First-principles data

Crystal	System	Method	d_Si–N (newly formed bond, final state) [angstrom]
(0001) face of β-Si3N4 bearing 6.0 NH2 and 6.0 NH per 100 Å²	reaction N-H* + SiH3(NMe2) → N-SiH3* + HNMe2 (first ligand exchange), computational cell spanning 1.50 nm^2	r2SCAN+rVV10	1.71